First-principles data

When GeMn₂NiO₆ [R3, #146] is calculated with r2SCAN+rVV10, the largest atomic moment is 3.96 μB, the magnetisation is 0.48 T and the lead of parallel spins over the best other order is -57 meV per magnetic atom.
When BaCuKMn₂S₄ [Cmme, #67] is calculated with r2SCAN, the largest altermagnetic splitting is 0.25 eV, the mean altermagnetic splitting is 0.034 eV and the lead of the best altermagnetic order over the best other is 1.0 meV per magnetic atom.
When Ba₁₂Cl₅F₁₉ [P6̄2m, #189] is calculated with DD-r2SCANH with spin-orbit coupling, the excess of the least direct gap over the band gap by DD-r2SCANH is 0.00 eV.
When K₂LiCoF₆ (potassium lithium cobalt fluoride) [C2/m, #12] is calculated with r2SCAN+U, the density is 3.30 g/cm³ and the energy above competing phases is 14 meV/atom.
When O₄PZr [I4₁/amd, #141] is calculated with r2SCAN, the calculated band gap is 1.1 eV.
We ran r2SCAN+rVV10 on RbScTiO₄ (rubidium scandium titanium oxide) [R3̄, #148] and found that its volume is 17 Å³ per atom.
We ran r2SCAN on Nb₃Ge₂ (niobium germanide) [P4/mbm, #127] and found that its bulk modulus is 187 GPa.
When Cl₂SiY₂ [R3̄m, #166] is calculated with HSE06, the calculated band gap is 0.3 eV.
We ran spin-polarised G₀W₀@HSE06 on calcite-type manganese(II) carbonate and found that its margin from the conduction edge up to the lowest empty d level by G0W0 from HSE06 is 0.65 eV.
When Ba2Ca3Gd2Te8 [P2] (transition: Curie) is calculated with r2SCAN+rVV10 fit to orders, Monte Carlo, the Curie temperature by the fit to orders is 8 K.
When LiSrAs (lithium strontium arsenide) [P6̄m2, #187] is calculated with HSE06, the calculated band gap is 1.2 eV.
When sodium hexafluorostannate [C2/m, #12] (spin polarization neglected) is calculated with r2SCAN+U, the density is 2.70 g/cm³. When Na2SnF6 (tetragonal) is measured, the density is 3.64 g/cm³.
When Cu₃Ge₄O₁₂Re [R3̄, #148] (transition: Curie) is calculated with r2SCAN linear response, the Curie-Weiss temperature by linear response is -309 K and the magnon bandwidth by linear response is 165 meV.
We ran r2SCAN on calcium lanthanum sulfide [Cmc2₁, #36] and found that its net moment is 0.0 μB per atom.
We ran r2SCAN on AuCsO₈Se₂ [C2/m, #12] and found that its electronic permittivity by r2SCAN is 3.25.
When WMo2Co3P3 [Amm2] is calculated with r2SCAN, the volume is 12 Å³ per atom.
When Cs₂VO₃ (cesium vanadium oxide) [Cmcm, #63] is calculated with r2SCAN+U, the energy of formation is -2.2 eV per atom.
We ran r2SCANh on NaInF4 [I41/amd] and found that its energy of formation is -2.9 eV per atom.
We ran r2SCAN on Na3NiO4 [Pmn21] and found that its energy of formation is -1.2 eV per atom.
When Sr2OF2 [Pnma] is calculated with r2SCAN+rVV10, the energy of formation is -3.7 eV per atom.
When NdOBr [P4/nmm] is calculated with PBE (remark: 4f moments left out), the net moment is 0.0 μB per atom.
We ran r2SCAN+rVV10 on CsPaS₃ (cesium protactinium sulfide) [P6₃/mmc, #194] and found that its volume is 33 Å³ per atom.
We ran HSE06 on NaZn4As3 [R-3m] and found that its calculated band gap is 0.7 eV.
When cesium hexafluoroosmate(IV) [P3̄m1, #164] is calculated with r2SCAN+rVV10, the spin polarisation of a current along its best direction is 0.0 %, the largest altermagnetic splitting is 0.00 eV and the mean altermagnetic splitting is 0.000 eV.